Calculated properties

BaTa2O6 in P-31m (at 600 K) was studied in r2SCAN meta-GGA, where its median speed of the phonons responsible for heat conduction along the easiest heat-flow direction equals 1.8 km/s and its τ_median of heat carriers along the axis of largest κ equals 2.3 ps.
Within r2SCAN meta-GGA, NaAsS2 in P2_1/c, monoclinic (T/K = 300) is found to have a median speed of heat-carrying phonons along the lowest-κ direction of 1.2 km/s and a median relaxation time τ of the heat carriers in the most thermally resistive direction of 7.2 ps.
MoBr3 in P6_3/mcm, hexagonal (T/K = 300) was studied in r2SCAN+U+rVV10, where its median speed of heat-carrying phonons along the lowest-κ direction equals 0.89 km/s and its median relaxation time τ of the heat carriers in the most thermally resistive direction equals 11 ps.
Within r2SCAN+rVV10, CrCu2S4 in I-42m, tetragonal (T/K = 600) is found to have a median speed of heat-carrying phonons along the lowest-κ direction of 1.4 km/s and a median relaxation time τ of the heat carriers in the most thermally resistive direction of 19 ps.
CaAs2O6 in P-31m, trigonal (T/K = 600) was studied in r2SCAN meta-GGA, where its median speed of the phonons responsible for heat conduction along the easiest heat-flow direction equals 3.1 km/s and its τ_median of heat carriers along the axis of largest κ equals 4.0 ps.
B19 PtV (T/K = 300) was studied in r2SCAN meta-GGA, where its median speed of the phonons responsible for heat conduction along the easiest heat-flow direction equals 2.1 km/s and its τ_median of heat carriers along the axis of largest κ equals 13 ps.
MoTeSe in R3m, rhombohedral (T/K = 600) was studied in r2SCAN+rVV10, where its median speed of the phonons responsible for heat conduction along the easiest heat-flow direction equals 2.1 km/s and its τ_median of heat carriers along the axis of largest κ equals 14 ps.
Nb3SeBr7 in P3m1, trigonal (T/K = 600) was studied in r2SCAN+rVV10, where its median speed of the phonons responsible for heat conduction along the easiest heat-flow direction equals 1.9 km/s and its τ_median of heat carriers along the axis of largest κ equals 8.6 ps.